| Crystal | Case | Theory | Remark | Smallest bond length d(Si–Si) [Å] | Largest bonded Si–Si distance [Å] | Si–N bond length to the adsorbate [Å] |
|---|---|---|---|---|---|---|
| pristine p(2×2)-reconstructed Si(100) with buckled dimers | surface Si atom (bonded to 3 Si, and to N of the adsorbate; 0.2 Å below the adsorbate-free surface's top heavy atom) beside the adsorbed product of the step SiMe3(NMe2) → SiMe3* + NMe2*, coverage 0.85 per nm² | r2SCAN+rVV10 | the product may have lower forms | 2.36 | 2.44 | 1.73 |